Computed values

r2SCAN+rVV10 gives La4Ni2GaSi3BrF in R3m a net moment of 0.00 μB/atom.
DFT-r2SCAN gives MnCo2N3 in Imm2, No. 44 a density of 5.93 g/cm³, an energy above competing phases of 88 meV/atom, a cohesive energy of 4.62 eV/atom and a states at Fermi level of 0.27 per eV per atom.
DFT-r2SCAN gives the (10-10) ZnNi5Ge3 surface in P63/mcm, No. 193 (no spin) a work function of 4.85 eV.
DFT-r2SCAN gives Ti2LuB6 in R-3m, No. 166 a net moment of 0.00 μB/atom.
DFT-r2SCAN gives Ta4Sr5O15 in P-3m1, No. 164 a net moment of 0.00 μB/atom.
r2SCAN0 predicts that Y3Cs2BO4N2 in R-3m, No. 166 has a net moment of 0.00 μB/atom.
DFT-r2SCAN gives Y3TlF10 in Fm-3m, No. 225 a mean surface energy of the equilibrium shape of 0.42 J/m², a flatness of the equilibrium shape of 1, an elongation of the equilibrium shape of 1 and a formation energy of a 5 nm particle of -4.078 eV per atom.
DFT-r2SCAN gives the (103) Ni2Nb3Si surface in Imma, No. 74 (no spin) a surface energy of 2.56 J/m2.
DFT-r2SCAN gives Bi3GdO6 in Ia-3, No. 206 (remark: the magnetic order is undecided) a largest atomic moment of 6.87 μB, a magnetisation of 0.49 T and a lead of parallel spins over the best other order of -0.1 meV per magnetic atom.
DFT-r2SCAN predicts that AlTaMn2 in Fm-3m, No. 225 (elements: metals) has an energy of the cheapest swap of two unlike atoms of 0.53 eV.
DFT-PBEsol predicts that Cu4NaSb in F-43m, No. 216 has a volume of 14.6 Å³/atom.
DFT-r2SCAN predicts that the (0001) ScCu4Se4 surface in P-3m1, No. 164 (slab: large) has an adsorption energy of H by r2SCAN of 0.14 eV, an adsorption energy of CO by r2SCAN of -0.52 eV and an adsorption energy of H less that of CO by r2SCAN of 0.67 eV.
DFT-r2SCAN gives the (110) surface of Ti2MoBe in P4/mmm a surface energy of 2.33 J/m2.
DFT-HSE06 gives Sn2Zn3Li2S8 in P-4, No. 81 a theoretical least direct gap of 2.75 eV and a theoretical band gap with spin-orbit coupling of 2.72 eV.
DFT-r2SCAN predicts that Al3HfY5Si6 in Imm2, No. 44 has a bulk modulus of 100 GPa.
DFT-r2SCAN predicts that dicobalt germanide in Pnma, No. 62 has a largest atomic moment of 1.20 μB, a magnetisation of 0.58 T, a size of the spin polarisation at Fermi level of 45 % and a lead of parallel spins over the best other order of 5 meV per magnetic atom.
DFT-HSE06 gives Al2InScO6 in P2/m, No. 10 a theoretical band gap of 4.96 eV.
r2SCAN+rVV10 gives GaZn2GeSiAs5 in C2221, No. 20 a volume of 21.9 Å³/atom.
r2SCAN+U predicts that TiNi4O6 in Fddd, No. 70 has a shear modulus of 90 GPa and a Young's modulus of 230 GPa.
DFT-r2SCAN gives Zr4ScN4 in I4/m, No. 87 an energy of formation of -1.79 eV/atom.
DFT-HSE06 predicts that Zr12MgCaO26 in R-3, No. 148 has a theoretical least direct gap of 5.41 eV.
DFT-r2SCAN predicts that Pt3Ni in P-3m1, No. 164 has a density of 18.51 g/cm³, an energy above competing phases of 16 meV/atom, a cohesive energy of 5.51 eV/atom and a states at Fermi level of 0.75 per eV per atom.
DFT-HSE06 predicts that Al4Ga2AuCu5O12 in P2/m, No. 10 has a theoretical band gap of 2.87 eV.
r2SCAN+U gives the (31-1) TiHf2O6 surface in C2/c, No. 15 a surface energy of 1.18 J/m2.